Simulation summary

* Al$_3$P$_2$As in Imm2: HSE06 hybrid DFT calculated electronic band gap 2.18 eV
* aluminum nitride in F$\bar{4}$3m, ε_[110] = -2%, uniaxial: GW (G0W0 from HSE06) calculated electronic band gap 5.21 eV; vs experiment: unstrained AlN (zinc blende, F-43m): band gap 5.34 eV (indirect)
* MgSnF6 in R-3: QSGW calculated electronic band gap 11.96 eV
* InLi$_5$O$_4$ in P2/m: DD-r²SCANH calculated electronic band gap 6.53 eV
* Cd$_2$CaSr in Fm$\bar{3}$m, at the lattice parameters of SrCaAg$_2$: r2SCAN meta-GGA calculated electronic band gap 0.00 eV
* InAlTe$_2$ in I222: DFT-LDA calculated electronic band gap 0.00 eV
* Ti$_3$Ge$_4$Si$_2$ in C222: SCAN calculated electronic band gap 0.00 eV
* CdBaO$_2$ in P3$_1$21: PBEsol+D3(BJ) calculated electronic band gap 1.72 eV
* Sc$_2$Te in I4/mmm, (001) in-plane biaxial strain of -1.5%: DFT (PBEsol) calculated electronic band gap 0.00 eV
* AgSnBr3 in P1: ωB97X calculated electronic band gap 7.43 eV
* AlCs$_2$Cl$_5$ in I4mm: AM05 calculated electronic band gap 4.48 eV
* Al$_4$N$_3$P in Pm: HISS calculated electronic band gap 2.09 eV